We ran rVV10 on Mo_{Sb} (site 2 of 2) in hexagonal GeSb4Te7 (1 in 12) and found that its computed electronic gap between occupied and empty levels is 0.059 eV.
When In_{Pt} (site 3 of 5) in Pt5S4Se5Te in P3m1 (1 in 15) is calculated with HSE06+D3(BJ), the computed electronic gap between occupied and empty levels is 0.000 eV.
When TiPtSi in Pnma is calculated with DFT-HSE06, the computed electronic gap between occupied and empty levels is 0.000 eV.
We ran DFT-PBEsol on In_{Hg} in cadmium mercury telluride Cd3HgTe4 in Amm2 (1 in 4) and found that its computed electronic gap between occupied and empty levels is 0.000 eV.
When Ga_{Si} (site 1 of 6) in SnGe3Si6 in Imm2 (1 in 18) is calculated with DFT (LDA), the computed electronic gap between occupied and empty levels is 0.000 eV.
We ran r2SCAN+rVV10 on In_{Tl} (next to 3 S) in Tl3SCl in C2/m (1 in 18) and found that its computed electronic gap between occupied and empty levels is 0.159 eV.
When Ni_{Al} in ScAlO3 perovskite in Pnma (1 in 8) is calculated with WC, the computed electronic gap between occupied and empty levels is 0.412 eV.
We ran DD-RSH-CAM on a neutral Cd vacancy in MgCdZnS3 in Cm (36-atom cell) (remark: doubtful: the k-mesh, or the interpolation on it, may be too coarse) and found that its computed electronic gap between occupied and empty levels is 0.590 eV.
We ran DFT-r2SCAN on Ga2AsSb in P3m1 and found that its computed electronic gap between occupied and empty levels is 0.000 eV.
We ran r2SCANh on Cu_{Co} in Mn-Co-Al compound Mn2CoAl in F-43m (12.5% Cu) and found that its computed electronic gap between occupied and empty levels is 0.000 eV, its total spin moment per cell is 66 Bohr magnetons and its maximum atom-resolved spin moment is 3.801 Bohr magnetons.
We ran r2SCAN0 on Co_{Ag} (site 1 of 3) in yttrium silver indium sulfide Y3Ag4InS8 in C2/m (1 in 8) and found that its computed electronic gap between occupied and empty levels is 2.127 eV and its maximum atom-resolved spin moment is 1.989 Bohr magnetons.
When I_{Pb}× in cesium lead iodide CsPbI3 in Cmcm (30-atom cell) is calculated with DFT (LDA), the computed electronic gap between occupied and empty levels is 0.000 eV.
When S_{Cl} (next to 1 Mg and 2 Mn) in a sheet of magnesium manganese chloride Mg2MnCl6 (1 in 18) is calculated with DFT (LDA) (remark: doubtful), the computed electronic gap between occupied and empty levels is 0.020 eV.
We ran DFT-r2SCAN on Te substituting for Se (3-fold site) in Mo3Se4 in R-3 (6.25% Te) and found that its computed electronic gap between occupied and empty levels is 0.000 eV.
When the tantalum arsenide TaAs2 in C2/m is calculated with optB88-vdW, the computed electronic gap between occupied and empty levels is 0.000 eV.
We ran DFT-r2SCAN on the copper tin arsenide CuSn2As3 in Cc and found that its computed electronic gap between occupied and empty levels is 0.018 eV.
We ran rev-vdW-DF2 on Cl_{Se} (site 3 of 3) in zirconium tin selenide ZrSn2Se6 in P-3m1 (1 in 24) and found that its computed electronic gap between occupied and empty levels is 0.000 eV.
When Al_{Cu} (4-fold site) in α-Cu3V2O8 (1 in 6) is calculated with vdW-DF-C09, the computed electronic gap between occupied and empty levels is 0.000 eV.
We ran DFT-HSE06 on Si_{B} (site 1 of 2) in InAl3B2As6 in P1 (1 in 4) and found that its computed electronic gap between occupied and empty levels is 0.000 eV.
When Al_{i}× in indium gallium aluminum antimonide In2Ga3Al2Sb7 in Imm2 (28-atom cell) is calculated with DFT-PBEsol, the computed electronic gap between occupied and empty levels is 0.000 eV.
We ran DFT-PBEsol on Cd5HgS3Se3 in P3m1 and found that its computed electronic gap between occupied and empty levels is 0.117 eV.
We ran DFT-HSE06 on Mg_{Al} (next to 2 P and 2 Sb) in Ga6Al2P7Sb in P1 (1 in 4) and found that its computed electronic gap between occupied and empty levels is 0.000 eV.
When Mn substituting for Fe in calcite-type FeBO3 in R-3c (1 in 8) is calculated with HSE03, the computed electronic gap between occupied and empty levels is 1.372 eV, the total spin moment per cell is 1 Bohr magnetons and the maximum atom-resolved spin moment is 4.243 Bohr magnetons.
We ran DFT (LDA) on H_{i}× in Zn3STe2 in P63mc (36-atom cell) (remark: doubtful: the moment doesn't fit the electron count, so bands are partly filled on this k-mesh) and found that its computed electronic gap between occupied and empty levels is 0.000 eV.